{"compound": "wurtzite gallium(III) nitride", "space_group": "P63mc", "system": "oxygen-on-nitrogen substitution, direction-averaged, defect charge +1, carrier-phonon scattering not included", "method": "HSE06 (partly with r²SCAN force constants) + T-matrix and Boltzmann transport", "remark": "the same calculation in r2SCAN missed its lab check on dopants that give free carriers; the defect's scattering is probably a little low", "critical defect concentration for a 10% drop in κ_L at room temperature [cm⁻³]": 4.3e+19, "critical defect concentration for a 50% drop in κ_L at room temperature [cm⁻³]": 9.4e+20}
{"compound": "AlBr3_ads on molybdenum (111)", "method": "detailed balance with unit sticking on optB88-vdW//rev-vdW-DF2", "remark": "the same calculation in rev-vdW-DF2 missed its lab check on binding energies; some starts fell apart, so it may be short-lived", "log10 of the desorption rate constant in s⁻¹ at 200 °C": -25.9, "log10 of the desorption rate constant in s⁻¹ at 300 °C": -18.5, "log10 of the desorption rate constant in s⁻¹ at 400 °C": -13.3}
{"compound": "reaction Ir(EtCp)(cod)(g) + 15 HCOOH(g) → Ir(s) + 30 CO(g) + 51/2 H2(g)", "system": "cod: 1,5-cyclooctadiene", "method": "RPBE//rev-vdW-DF2", "remark": "this method missed its lab check, putting depositions too far uphill", "reaction energy (electronic) [eV]": 31.83, "Δ_rG at 200 °C, p_i = 1 bar for every gas [eV]": -1.20, "Δ_rG at 300 °C, p_i = 1 bar for every gas [eV]": -6.70, "Δ_rG at 400 °C, p_i = 1 bar for every gas [eV]": -12.24}
{"compound": "In-Ga-Zn oxide (amorphous, 1:1:4 metal atomic ratio)", "system": "Ga atom (neighbours O at 1.87, 1.88, 1.94, 1.96 and 2.09 Å; nearest metal Zn at 2.98 Å), non-defective cell, melt-quench realization 1", "method": "r²SCAN ΔSCF", "remark": "not checked against measurements; a learned potential made the glass", "core-electron binding energy shift ΔCEBE of Ga 2p from the Ga mean in the defect-free film [eV]": -0.06}
{"compound": "outward diffusion of B at the Ru(0001) surface", "system": "1.7 B atoms/nm², from its most stable site 2.15 to 4.3 Å deep to that up to 2.15 Å deep", "method": "BEEF-vdW + harmonic transition-state theory on rescaled rev-vdW-DF2 geometries and vibrations", "remark": "not checked against measurements", "decadic logarithm of the 200 °C rate coefficient in s⁻¹": -7.8, "decadic logarithm of the 300 °C rate coefficient in s⁻¹": -4.2, "decadic logarithm of the 400 °C rate coefficient in s⁻¹": -1.6}
{"compound": "tetragonal Ge3Ta5", "space_group": "I4/mcm", "system": "r2SCAN-optimized geometry", "method": "r²SCAN + Boltzmann transport with a constant relaxation time", "remark": "this method missed its lab check on Hall coefficients for a constant mean free path; the mean Hall coefficient's sign depends on the scattering that is assumed", "ordinary low-field Hall coefficient R_H for B ∥ a at 295 K (negative for electrons) [×10⁻¹⁰ m³/C]": -8.56, "normal Hall coefficient at 295 K in a weak magnetic field parallel to c (negative for n-type conduction) [×10⁻¹⁰ m³/C]": 11.7, "directionally averaged low-field Hall coefficient R_0 at T = 295 K [×10⁻¹⁰ m³/C]": -1.81}
{"compound": "tetragonal Al3Os2", "space_group": "I4/mmm", "system": "missing osmium atom", "method": "RPBE + transition-state theory with r²SCAN vibrations", "remark": "the same calculation in r2SCAN missed its lab check on diffusion in compounds; a lower path may exist; uses lower magnetic states in which it wasn't relaxed", "log₁₀(D_d / cm² s⁻¹) of the defect itself at 300 °C, perpendicular to the c axis": -22.7}
{"compound": "gas-phase reaction WF5(OH) → WF4(OH) + F", "method": "a collision-limit estimate on r²SCAN-D4//PBE0-D3(BJ)", "remark": "not checked against measurements", "log10 of an upper bound on the high-pressure rate constant in s⁻¹ at 200 °C": -37.3, "log10 of an upper bound on the high-pressure rate constant in s⁻¹ at 300 °C": -27.8, "log10 of an upper bound on the high-pressure rate constant in s⁻¹ at 400 °C": -21.1}
{"compound": "tetragonal lanthanum diiodide", "space_group": "I4/mmm", "system": "r2SCAN-optimized geometry", "method": "r²SCAN + Boltzmann transport with a constant relaxation time", "remark": "this method missed its lab check on Hall coefficients for a constant mean free path; without dispersion, so weakly bound layers or chains may lie too far apart; the mean Hall coefficient's sign depends on the scattering that is assumed; so anisotropic that a polycrystal's value can lie far from the mean; numerically unsure, as it hardly conducts in one direction", "ordinary low-field Hall coefficient R_H for B ∥ a at 295 K (negative for electrons) [×10⁻¹⁰ m³/C]": -5.02, "normal Hall coefficient at 295 K in a weak magnetic field parallel to c (negative for n-type conduction) [×10⁻¹⁰ m³/C]": 6.75, "directionally averaged low-field Hall coefficient R_0 at T = 295 K [×10⁻¹⁰ m³/C]": -1.10}
{"compound": "aqueous-phase reaction of F⁻ with Ge(SiH3)F2-H (SiGe cluster model) that breaks the Ge-H bond", "system": "with 3 extra explicit water molecules and 1 M etchant, via an associative route", "method": "LC-ωPBE-D3(BJ)/SMD//B3LYP-D4", "remark": "this method missed its lab check; the change with temperature is unreliable; ωB97M-V's barriers for Ge and SiGe are far above those from measured etch rates", "per-bond log10 TST rate (rate in s⁻¹) for 1 M etchant at T = 80 °C": -10.5}
{"compound": "bare W(110)", "system": "reaction [C4H7O]* + Mo(NtBu)2(NMe2)2 → NMe2* + [C4H7O]Mo(NtBu)2(NMe2)* (Mo(NtBu)2(NMe2)2 = bis(tert-butylimido)bis(dimethylamido)molybdenum) at a full inhibitor layer of butanal (bound by butanal → C4H7O* + ½ H2; 4.0 per nm²), 1.48 nm² cell, gas at 10 Pa", "method": "transition-state theory on r²SCAN+rVV10", "remark": "not checked against measurements; a higher saddle may lie on the way; the product can fall back, so it assumes a further step that takes 1 s; the top may be a constrained point on the way into the layer; with estimated vibrations", "log10(r_net / s⁻¹) per site at 150 °C, competing reactions neglected": -39.7, "log10(r_net / s⁻¹) per site at 250 °C, competing reactions neglected": -33.4, "log10(r_net / s⁻¹) per site at 350 °C, competing reactions neglected": -30.0}
{"compound": "siloxane-bridged α-quartz SiO2(0001) with 0.7 HCl/nm² adsorbed on the bare surface", "system": "periodic surface cell, 1.44 nm² in area", "method": "r²SCAN+rVV10", "remark": "a rebuilt layer, which a real surface needn't reach", "mean Bader charge of added Cl bonded to 1 Si [e]": -0.78, "mean Cl-Si bond distance for added Cl coordinated to 1 Si [Å]": 2.010}
{"compound": "HF at the β-Si3N4(0001) surface with F and NH densities of 6.0 and 6.0 per nm²", "system": "associative (non-dissociative) adsorption at 0.67 nm⁻²", "method": "r²SCAN+rVV10", "net QTAIM charge of the adsorbate [e]": -0.01, "vacuum energy level shift on adsorption [eV]": 0.10}
{"compound": "single F atom inserted into amorphous MoN", "system": "in one cell, at the highest saddle of the easiest endless path, with nearby atoms Mo 2.11, Mo 2.17, Mo 2.23, N 2.25 Å away", "method": "DFT-r2SCAN", "remark": "a learned potential made the glass", "Bader charge on F [e]": -0.77, "approximate volume change per added F atom [Å^3]": 5.9, "Δr_max over all host atoms (found for Mo) [Å]": 0.99}
{"compound": "vapor-phase conversion of VOCl3 and Al(CH3)3 into VO(CH3)Cl2 and Al(CH3)2Cl by exchange of ligands", "method": "ωB97X-D3(BJ)", "molar reaction entropy Δ_rS at T = 298 K and p = 1 bar [J/(mol K)]": 14.2, "vibrational zero-point term in Δ_rH [kJ mol⁻¹]": 1.6}
{"compound": "InGaZnO4 quenched into the amorphous state at 3 K ps⁻¹", "system": "Ga atom (bonded to 4 O; 3.38 Å from the defect) at interstitial H (charge -1; as a hydroxyl; nearest metals Ga at 2.4 Å, Zn at 2.5 Å, Zn at 2.6 Å, In at 2.7 Å and In at 2.8 Å)", "method": "HSE06 on r²SCAN geometries", "remark": "such values missed their lab check; a learned potential made the glass; metals trap two of the electrons, and in HSE06 such forms are almost never as stable as charge +1; includes a lasting rearrangement of the glass; the sign means little, as η is near 1", "C_Q (e²qQ/h) of ⁷¹Ga [MHz]": -19.9}
{"compound": "free-standing (110) slab of cubic (Fm-3m) ZrO2 with 5 cation layers", "system": "adsorbates: none, symmetry: constrained", "method": "r²SCAN+rVV10", "remark": "not checked against measurements; keeps its phase only while its symmetry is held", "surface energy σ (mean of both faces) [J/m²]": 1.84, "relative energy ΔE referenced to monoclinic P21/c bulk [meV per cation]": 978.7, "E − E_min (E_min: lowest energy found for this film) [meV per cation]": 97, "absolute vacuum-level difference between the two surfaces [eV]": 0.00}
{"compound": "amorphous Ta2O5 with 4.7 OH per nm²", "system": "reaction HfI4 → HfI3* + I*, 1.27 nm² cell", "method": "HSE06-D3(BJ)//r²SCAN+rVV10", "remark": "r2SCAN+rVV10 missed its lab check on barriers; a lower path may exist; one patch of a glass that a learned potential made; the saddle covers only part of the step; the slab has a lower form", "E_TS relative to the separated reactants [eV]": -2.26}
{"compound": "the reaction CH3I* → CH3* + I* on Co(0001)", "method": "rev-vdW-DF2", "stretched C-I bond length in the TS geometry (bond breaking) [Å]": 3.20, "rigid-slab imaginary frequency at the first-order saddle point, given as a positive number [cm⁻¹]": 80, "net Bader charge on the adsorbate in the activated complex [e]": -0.20, "zero-point energy contribution to the forward activation barrier [eV]": -0.12}
{"compound": "an O vacancy near the interface of Al2O3 on Ge(001)", "system": "3.5 Å into the amorphous Al2O3 from interface 1, the upper (001) face of Ge against Al2O3, at a site bonded to 3 Al", "method": "DFT-HSE06", "remark": "one site in one model", "M_tot (spin) for charge state +2 [μB]": 0.00, "minimum aluminum–aluminum separation across the vacancy in the +2 charge state [Å]": 2.65}
{"compound": "free-standing (101) slab of polar orthorhombic (Pca21) Hf0.5Zr0.5O2 with 8 cation layers", "system": "polar axis along c, alternating Hf and Zr planes, 1 OH⁻ adsorbed on the positive surface and 1 H⁺ on the negative surface per 37 Å² cell", "method": "one-shot HSE06 on r²SCAN+rVV10 orbitals and geometries", "remark": "not checked against measurements", "surface energy σ (mean of both faces, relative to the crystal and free H2O at 0 K) [J/m²]": 1.20, "relative energy ΔE taking the bulk m-phase (P21/c) and isolated H2O at 0 K as zero [meV per cation]": 410.1, "total energy of the corresponding bulk phase relative to the bulk m-phase (P21/c) [meV per cation]": 66.1, "E(products) − E(reactants) per pair of charges put on the faces when the bare slab takes up H2O [eV]": -2.780}
{"compound": "reaction AlCpCl2* → AlCl2* + (Cp)* on Al-terminated θ-CuAl2(001)", "method": "RPBE//rev-vdW-DF2", "forward barrier E_a,fwd, referenced to the adsorbed reactant [eV]": 0.59, "saddle-point energy with respect to the gaseous reactant [eV]": -0.20}
{"compound": "Re2Al", "space_group": "I4/mmm", "system": "antisite disorder, long-range order parameter -0.01, where 1 is ordered and 0 random, atoms at rest, averaged over directions", "method": "LDA + Kubo-Greenwood on PBEsol geometries", "remark": "not checked against measurements; a cell changed shape, which a film might not allow", "residual resistivity ρ_0 [μΩ cm]": 176}
{"compound": "formation of cyclo[C(CHCH)CHCHCHCH]* and H* from cyclo[C(CHCH2)CHCHCHCH]* on the CoAl(110) facet with Al/Co termination", "method": "harmonic transition-state theory on r²SCAN+rVV10//rev-vdW-DF2", "remark": "the same calculation in rev-vdW-DF2 missed its lab check on barriers; the slab's lower magnetic state isn't used", "log10 of the forward rate coefficient in s⁻¹ at 200 °C": 11.0, "log10 of the forward rate coefficient in s⁻¹ at 300 °C": 11.4, "log10 of the forward rate coefficient in s⁻¹ at 400 °C": 11.7, "common logarithm of the rate constant of the back reaction in s⁻¹ per site, at 300 °C and unit coverages": 8.1}